Computed values

[B3LYP-D4/C-PCM with 12 explicit outer waters] WO2(C2HO4)(C2O4)(H2O)⁻ (aq), octahedral, singlet, ligand bound by 3 carboxyl O, protonated at carboxyl O; ligand, in any protonation state: oxalate (remark: a species may have a lower form): dav(W–O_carboxyl) = 2.041 Å, average W–O(oxo) bond length = 1.741 Å, average W–OH₂ bond length = 2.286 Å, no. of H-bonds donated to outer H₂O = 2, number of solute–outer water hydrogen bonds with the solute as acceptor = 8